First-principles data

CaPd3ZnAl (P2/m, #10), at the lattice parameters of CaNi3ZnAl | PET-OMat-S (machine-learned potential) | softest optical mode frequency at q = 0 (negative if unstable) 48.86 cm-1
Cd4Zn2Se5Te (P3m1), at 1.5 GPa | Stillinger-Weber (force field) | softest optical mode frequency at q = 0 (negative if unstable) 31.86 cm-1
Ti2VPt (P4/mmm) | PBEsol | softest optical mode frequency at q = 0 (negative if unstable) 144.9 cm-1 | e-ph resistivity at 300 K (I ∥ ab) 16.79 μΩ·cm | phonon-limited resistivity along the c axis at 300 K 27.27 μΩ·cm | electron-phonon coupling constant λ 0.434 | electronic MFP λ_e (T = 300 K) 4.760 nm
Ti4Al3 (P6/mmm, #191), sheared by +1.5% between the [1-100] and [0001] axes | PBEsol | softest optical mode frequency at q = 0 (negative if unstable) 161.7 cm-1
BiAlPAs (Cc, #9) | LDA | softest optical mode frequency at q = 0 (negative if unstable) 49.11 cm-1
BaSrPdAg (Amm2, #38), biaxially strained by +2% in the (001) plane | r2SCAN | softest optical mode frequency at q = 0 (negative if unstable) 58.76 cm-1
TiVSi (P4/nmm, #129), -2% uniaxial strain parallel to [100] | r2SCAN | softest optical mode frequency at q = 0 (negative if unstable) 166.3 cm-1
foordite (tin niobate), -3.6% [100] uniaxial strain, lateral dimensions fixed | r2SCAN | softest optical mode frequency at q = 0 (negative if unstable) 72.50 cm-1 | ⟨ε_∞⟩ 6.391 | n_avg (long-wavelength limit, mean over directions) 2.528
RbYLuF7 (Amm2, #38), at the lattice parameters of CsYLuF7 | PBEsol | softest optical mode frequency at q = 0 (negative if unstable) 44.02 cm-1 | ⟨ε_∞⟩ 2.224 | n_avg (long-wavelength limit, mean over directions) 1.491
Y3Ga2InN6 (C2/m) | r2SCAN+D3(BJ)-ATM | softest optical mode frequency at q = 0 (negative if unstable) -309.9 cm-1
Ba2MnZn2As2O2 (I4/mmm), -1% biaxial strain in the (001) plane | PBEsol | softest optical mode frequency at q = 0 (negative if unstable) 64.75 cm-1
Mn2CoGa (P4mm) | PBEsol (remark: doubtful) | softest optical mode frequency at q = 0 (negative if unstable) 187.0 cm-1
Ni3AgAu2In6 (R-3), +3% biaxial strain in the (0001) plane | PBEsol | softest optical mode frequency at q = 0 (negative if unstable) 56.94 cm-1
TaRuNiZn (F-43m, #216) | SevenNet-l3i5 (machine-learned potential) | softest optical mode frequency at q = 0 (negative if unstable) 120.3 cm-1
ScSn3C3N (Pm, #6) | r2SCAN | softest optical mode frequency at q = 0 (negative if unstable) 96.08 cm-1
Mg2BeTe3 (Cc) | HSE06 | softest optical mode frequency at q = 0 (negative if unstable) 49.77 cm-1
MgZnIn (F-43m, #216), at the lattice parameters of MgAuIn | r2SCAN | softest optical mode frequency at q = 0 (negative if unstable) 135.2 cm-1 | electron-phonon coupling constant λ 0.346 | electronic MFP λ_e (T = 300 K) 17.30 nm
ordered Mg0.4Hg0.6S0.2Te0.8 (R3m, #160) | MACE-MPA-0 (machine-learned potential) | softest optical mode frequency at q = 0 (negative if unstable) 16.69 cm-1
SrMg7O8 (P3m1) | r2SCAN+D3(BJ) | softest optical mode frequency at q = 0 (negative if unstable) 106.1 cm-1 | ⟨ε_∞⟩ 2.938 | n_avg (long-wavelength limit, mean over directions) 1.714 | birefringence (n_e − n_o) 0.003
ordered PbSi0.5Ge1.5 (Cm, #8) | PET-OMat-S (machine-learned potential) | softest optical mode frequency at q = 0 (negative if unstable) 34.78 cm-1
Rh3AsP (I2_12_12_1, #24), biaxially strained by +1.6% in the (100) plane | PET-OMat-S (machine-learned potential) | softest optical mode frequency at q = 0 (negative if unstable) -54.85 cm-1
ordered Sn0.1Si0.9 (R3m, #160) | PBEsol | softest optical mode frequency at q = 0 (negative if unstable) 53.83 cm-1 | isotropic average of the lattice thermal conductivity tensor at 300 K 36.53 W/(m·K) | κ_L perpendicular to c at 300 K 48.28 W/(m·K) | orientation-averaged phonon thermal conductivity at 300 K for isotopically pure material 39.09 W/(m·K)
Ba2CuO2F (R-3m), +1% biaxial strain in the (0001) plane | r2SCAN | softest optical mode frequency at q = 0 (negative if unstable) 51.06 cm-1 | ⟨ε_∞⟩ 3.494 | n_avg (long-wavelength limit, mean over directions) 1.869 | birefringence (n_e − n_o) -0.130
InGaAl3N5 (R3m) | r2SCAN | softest optical mode frequency at q = 0 (negative if unstable) 74.87 cm-1 | isotropic average of the lattice thermal conductivity tensor at 300 K 81.52 W/(m·K) | κ_L perpendicular to c at 300 K 108.6 W/(m·K) | orientation-averaged phonon thermal conductivity at 300 K for isotopically pure material 85.51 W/(m·K)